CuPd(110)/NbB(010) (CrB structure) interface / r2SCAN+rVV10 / work of separation 4.23 J/m² / work of adhesion (at most twice the metal's surface energy) 3.90 J/m² / contact angle 0 degrees / spacing 2.21 Å
cubic Ge(110)/cubic InSb(110) interface / r2SCAN+rVV10 / work of separation 1.17 J/m² / shortest distance across 2.59 Å / interface dipole 0.57 eV
I4/mmm Ba2ZrO4(110) on P21/c Bi2O3(010) / r2SCAN+rVV10 / work of separation 0.78 J/m² / shortest distance across 2.09 Å / interface dipole 0.79 eV
TiSi2(001) [Cmcm]/trigonal CaMg2As2(10-11) interface / r2SCAN+rVV10 (remark: this method failed a lab check: work of separation) / work of separation 0.88 J/m²
orthorhombic Cu3Sn(001)/rhombohedral RbDyO2(10-11) interface / r2SCAN+rVV10 (remark: this method failed a lab check: work of separation) / work of separation 0.67 J/m²
K(110)/Ni2B(112) (CuAl2 structure) interface / r2SCAN+rVV10 / work of separation 1.42 J/m² / work of adhesion (at most twice the metal's surface energy) 0.26 J/m² / contact angle 0 degrees / spacing 2.00 Å
cubic HfN(100)/cubic PbS(100) interface / r2SCAN+rVV10 (remark: this method failed a lab check: work of separation) / work of separation 1.53 J/m²
Ag(111)/BeAl2O4(101) (olivine structure) interface / r2SCAN+rVV10 (remark: this method failed a lab check: a work of adhesion's change between two substrates) / work of separation 0.81 J/m² / work of adhesion (at most twice the metal's surface energy) 0.81 J/m² / contact angle 110 degrees
Fm-3m NbC(100) on P42/mnm MoO2(001) / r2SCAN+rVV10 / work of separation 1.59 J/m² / shortest distance across 1.97 Å / contact potential -0.81 eV
NaCl-type PaAs(100)/cubic PtAl(110) interface / r2SCAN+rVV10 / work of separation 2.71 J/m² / shortest distance across 2.40 Å / contact potential -1.55 eV
orthorhombic Ag3AsS4(010)/hexagonal SrAgP(0001) interface / r2SCAN+rVV10 / work of separation 1.07 J/m² / shortest distance across 2.82 Å / interface dipole 3.19 eV
tetragonal Ni3P(110)/sodalite-type Ca4Al6O13(100) interface / r2SCAN+rVV10 (remark: this method failed a lab check: work of separation) / work of separation 0.90 J/m²
hexagonal Ti3Se4(10-10)/cubic YZn(110) interface / r2SCAN+rVV10 / work of separation 1.97 J/m² / shortest distance across 2.83 Å / contact potential 0.95 eV
CuZn(110)/V-ended SrVO3(001) (cubic perovskite structure) interface / r2SCAN+rVV10 / work of separation 1.07 J/m² / work of adhesion (at most twice the metal's surface energy) 1.07 J/m² / contact angle 110 degrees / spacing 2.16 Å
Pm-3m PrHg(111) on Fm-3m Ir(111) / r2SCAN+rVV10 / work of separation 3.27 J/m² / shortest distance across 2.57 Å / contact potential -2.99 eV
Fm-3m Co2FeAl(111) on P63/mmc Zn(0001) / r2SCAN+rVV10 / work of separation 3.48 J/m² / shortest distance across 2.38 Å / contact potential -0.21 eV